Computed values

Compound & Symmetry & Method & Result \\
\hline
Al$_7$Ca$_6$Cu$_{16}$ & Fm-3m & DFT (r2SCAN) & crystallographic density D$_x$ 5.09 g cm⁻³; signed distance to the hull of all other phases (positive above) 20 meV per atom; crystal binding energy relative to isolated atoms 3.69 eV atom⁻¹; density of states at the Fermi level 0.41 per eV per atom \\
Zn2Fe3RhO8 & R-3m & r2SCAN+U & crystallographic density D$_x$ 5.81 g cm⁻³; signed distance to the hull of all other phases (positive above) -7 meV per atom \\